Simulation summary

InBi2SbSe6 in R3m, rhombohedral by DFT (LDA) → theoretical band gap 0.31 eV
ordered Ba0.5Sr0.5O in P4/mmm, tetragonal by DFT (PBE) → volume 20.3 Å³/atom
ordered Mg0.5Zn0.5O in P-4m2, tetragonal by rigid-ion Morse (force field) (remark: without LO-TO splitting) → highest zone-center phonon 607 cm-1
klockmannite CuSe in P63/mmc by revPBE+SOC → density of states within about 0.4 eV of the Fermi level 0.333 states/eV per atom
AlIn2As2Sb in P3m1, trigonal by DFT (PBE) → formation energy -0.21 eV/atom
ordered Hg0.25Mg0.75S in P3m1, trigonal by DFT (PBE) (remark: without LO-TO splitting) → highest zone-center phonon 371 cm-1
Li8Se3O in Pm-3m, cubic, on the lattice of Li8S3O by DFT (PBE) → mean distance to the nearest neighbour 2.219 Å, mean distance from the Se site to its 8 nearest neighbours 2.442 Å
LiMgPdSn-type GaCoFeCr by PET-OMat-S (machine-learned potential) → volume 12.4 Å³/atom
GeSiCSn in Pmm2, orthorhombic, at 4.5 GPa by LAK → density of states within about 0.2 eV of the Fermi level 0.220 states/eV per atom, mean Fermi velocity 9.171 10⁵ m/s
ordered Zr0.5Ti0.5Si in P2_1/m, monoclinic, +1% biaxial strain in the (100) plane by DFT (PBE) → volume 16.7 Å³/atom
NbScSr2O6 in I4/m, tetragonal by rVV10 → theoretical band gap 3.07 eV
B1 MgO, at 3 GPa by PBE0@PBE → theoretical smallest direct gap 7.498 eV [experiment: MgO (rocksalt, Fm-3m) at ambient pressure: band gap = 7.77 eV (300 K)]
rutile MnF2 by DFT (r2SCAN) → magnetic moment 0.00 μB/atom
ScB3N4 in Imm2, orthorhombic by PBE+D3(BJ) → density 2.670 g/cm³, mean distance to the nearest neighbour 1.523 Å, lattice constant a 2.661 Å, lattice constant b 12.29 Å, lattice constant c 5.075 Å, mean distance from the Sc site to its 3 nearest neighbours 1.842 Å
TiZrMn2O6 in R3, rhombohedral, +2.4% biaxial strain in the (0001) plane by DFT (PBEsol) (remark: not the ground state; doubtful) → energy relative to the unstrained cell 11.72 meV/atom
berthierite (FeSb2S4), -1.6% uniaxial strain along [100] by DFT (r2SCAN) (remark: doubtful) → longest distance from S to its first shell of neighbours 2.450 Å, mean transverse strain 0.381 %